{"compound": "C15 Rh₂Sr", "system": "(111) facet", "method": "r2SCAN", "surface energy [J/m2]": 1.19}
{"compound": "ordered Cd₀.₅Zn₀.₅Te₀.₅Se₀.₅", "space_group": "R3m", "system": "(01-18) facet", "method": "r²SCAN+rVV10", "surface energy [J/m2]": 0.46}
{"compound": "calcium orthotellurate", "space_group": "R-3", "system": "(12-32) facet", "method": "r2SCAN", "surface energy [J/m2]": 1.27}
{"compound": "Bi₂GeO₅", "space_group": "Cmc2₁", "system": "(401) facet", "method": "r²SCAN+rVV10", "remark": "may be polar", "surface energy [J/m2]": 1.05}
{"compound": "iron cobalt boride FeCoB", "space_group": "Fmmm", "system": "(103) facet", "method": "r2SCAN", "surface energy [J/m2]": 2.82}
{"compound": "In₃CuSb₂Te₂", "space_group": "P-4m2", "system": "(001) facet", "method": "r²SCAN+rVV10", "remark": "may be polar", "surface energy [J/m2]": 0.83}
{"compound": "Ba₂OBr₂", "space_group": "Ibam", "system": "(130) facet", "method": "r2SCAN", "surface energy [J/m2]": 0.30}
{"compound": "magnesium zinc telluride MgZn₂Te₃", "space_group": "Cc", "system": "(010) facet", "method": "r²SCAN+rVV10", "surface energy [J/m2]": 0.44}
{"compound": "boron triiodide", "space_group": "P6₃/m", "system": "(11-22) facet", "method": "r²SCAN+rVV10", "surface energy [J/m2]": 0.13}
{"compound": "Zr2TcAl3", "space_group": "P63/mmc", "system": "(10-10) surface", "method": "r2SCAN", "surface energy [J/m2]": 1.76}
{"compound": "Hf6RuSb2", "space_group": "P-62m", "system": "(11-21) surface", "method": "r2SCAN", "surface energy [J/m2]": 1.66}
{"compound": "Pd₂SeI₂", "space_group": "I4₁/amd", "system": "(211) facet", "method": "r²SCAN+rVV10", "remark": "may be polar", "surface energy [J/m2]": 0.46}
{"compound": "Hg2BeTe3", "space_group": "Cmc21", "system": "(010) surface", "method": "r2SCAN", "surface energy [J/m2]": 0.18}
{"compound": "platinum indium silicide Pt₇InSi₂", "space_group": "I4/mmm", "system": "(116) facet", "method": "r2SCAN", "surface energy [J/m2]": 1.59}
{"compound": "intermetallic Zr₂RhAu₃", "space_group": "P4mm", "system": "(112) facet", "method": "r2SCAN", "surface energy [J/m2]": 1.67}
{"compound": "delta′-dititanium nitride", "space_group": "I4₁/amd", "system": "(101) facet", "method": "r2SCAN", "surface energy [J/m2]": 2.62}